Computed values

MgZnO<sub>2</sub>(Pmc21):Mo_Mg 6.25%, 1.3×10²¹ cm⁻³, ordered alloy, periodic array of neutral dopants, at the undoped r2SCAN lattice, site symmetry 1, no spin-orbit coupling
functional: HSE06 on r2SCAN geometries
remark: not checked against measurements; another form is close in energy, and other methods may prefer it
minority-channel Mo d-level centroid in the conduction band, E − E<sub>VBM</sub>: 6.30 eV
lower edge of the minority-spin Mo d resonance in the conduction band relative to the valence band maximum: 5.84 eV
minority-spin Mo d CB-resonance top, E − E<sub>VBM</sub>: 7.19 eV
occupied fraction of the Mo d-derived minority-spin level inside the conduction band: 0.0 %
localisation on Mo of the minority-spin Mo d level resonant in the conduction band: 59 %